Simulation summary

gas-phase reaction e + TeOF₂ → TeF₂ + O⁺ + 2e / r²SCAN-D4//ωB97X-D3(BJ) (remark: not checked against measurements) / thermochemical threshold at 0 K: 18.28 eV
amorphous ternary oxide containing gallium and zinc in a mole ratio of 1 to 1, Ga atom (neighbours O at 1.83, 1.83, 1.84 and 1.87 Å; nearest metal Zn at 3.10 Å; 2.27 Å from the defect) at interstitial H (charge +1; as a hydroxyl; nearest metals Ga at 2.3 Å, Zn at 2.3 Å, Ga at 2.4 Å, Ga at 2.6 Å and Zn at 2.8 Å) / LAK ΔSCF on r²SCAN geometries (remark: not checked against measurements; a learned potential made the glass; without the cell's charged background, about 0.2 eV higher per unit of positive charge) / ΔEB(Ga 2p) with respect to the pristine-film Ga average: 0.53 eV